DFT results

At the r²SCAN level, the (11-20) face of Ba4Zn2In (space group R-3m) (film thickness 8.6 Å) shows an average nearest-neighbour interatomic distance of 3.423 Å, a height difference between the highest and lowest nuclei in the film of 5.950 Å and a smallest interatomic separation of 3.264 Å.
At the GGA-PBEsol level, the (110) face of Co3GaAl2 (space group P4/mmm) (film thickness 6.0 Å) shows an average nearest-neighbour interatomic distance of 2.411 Å, a height difference between the highest and lowest nuclei in the film of 4.388 Å and a smallest interatomic separation of 2.361 Å.
At the r²SCAN level, the (110) face of Nb5In (space group P4/mmm) (film thickness 9.6 Å) shows an average nearest-neighbour interatomic distance of 2.755 Å, a height difference between the highest and lowest nuclei in the film of 8.138 Å and a smallest interatomic separation of 2.642 Å.
At the GGA-PBEsol level, a (10-11) film of Co2PtNi2 (about 9 Å thick (on the ordered crystal's own axes), with Pd for the outermost Co) shows an average nearest-neighbour interatomic distance of 2.428 Å, a thickness t measured between outermost atomic centres of 8.316 Å and a nearest-neighbour distance from a substitution site to the rest of the slab of 2.525 Å.
According to r²SCAN, the (110) face of Rh5Zn4Si (space group P4/mmm) (film thickness 6.2 Å) has an average nearest-neighbour interatomic distance of 2.509 Å, a height difference between the highest and lowest nuclei in the film of 4.341 Å and a smallest interatomic separation of 2.399 Å.
According to GGA-PBEsol, a (11-20) slab of ScCu4P2 (ca. 8 Å thick, in the ordered crystal's own setting, outermost Cu sites occupied by Au) has an average nearest-neighbour interatomic distance of 2.358 Å, a thickness t measured between outermost atomic centres of 7.184 Å and a nearest-neighbour distance from a substitution site to the rest of the slab of 2.322 Å.
According to HSE, the (10-11) surface of BaCa2P2 (space group P-3m1) (14.5 Å film) has an average nearest-neighbour interatomic distance of 2.955 Å, a height difference between the highest and lowest nuclei in the film of 12.89 Å and a smallest interatomic separation of 2.829 Å.
At the r²SCAN level, the (100) face of Zr2Ni2Sb (space group P4/mbm) (film thickness 10.2 Å) shows an average nearest-neighbour interatomic distance of 2.555 Å, a height difference between the highest and lowest nuclei in the film of 8.616 Å and a smallest interatomic separation of 2.375 Å.
According to r²SCAN, the (110) surface of Y2IrIn (space group P4/mmm) (9.7 Å film) has an average nearest-neighbour interatomic distance of 2.950 Å, a height difference between the highest and lowest nuclei in the film of 7.542 Å and a smallest interatomic separation of 2.753 Å.
According to r²SCAN, the (100) surface of Y8Ti (space group I4/mmm) (10.4 Å film) has an average nearest-neighbour interatomic distance of 3.365 Å, a height difference between the highest and lowest nuclei in the film of 8.739 Å and a smallest interatomic separation of 3.288 Å.
At the r2SCAN+D3(BJ) level, a free-standing 2D crystal of Pd5SnSe2 (space group I4/mmm) (2-layer stack) shows an average nearest-neighbour interatomic distance of 2.574 Å, a thickness t measured between outermost atomic centres of 16.04 Å and an average spacing between neighboring layers of 9.051 Å.
At the r²SCAN level, the (11-20) face of TaNbN2 (space group P-6m2) (film thickness 4.4 Å) shows an average nearest-neighbour interatomic distance of 2.100 Å, a height difference between the highest and lowest nuclei in the film of 2.795 Å and a smallest interatomic separation of 2.037 Å.
According to r²SCAN, the (10-10) face of Ti3N (space group R-3c) (film thickness 4.4 Å) has an average nearest-neighbour interatomic distance of 1.973 Å, a height difference between the highest and lowest nuclei in the film of 2.958 Å and a smallest interatomic separation of 1.873 Å.
According to r²SCAN, the (110) face of Ga2GeS (space group I-42d) (film thickness 15.8 Å) has an average nearest-neighbour interatomic distance of 2.405 Å, a height difference between the highest and lowest nuclei in the film of 14.83 Å and a smallest interatomic separation of 2.350 Å.
At the GGA-PBEsol level, the (100) face of Sr2GdO4 (space group Pbam) (film thickness 15.3 Å) shows an average nearest-neighbour interatomic distance of 2.282 Å, a height difference between the highest and lowest nuclei in the film of 14.43 Å and a smallest interatomic separation of 2.105 Å.
According to r²SCAN, the (0001) face of MnIr2Al4 (space group R-3m) (film thickness 20.1 Å) has an average nearest-neighbour interatomic distance of 2.510 Å, a height difference between the highest and lowest nuclei in the film of 18.49 Å and a smallest interatomic separation of 2.470 Å.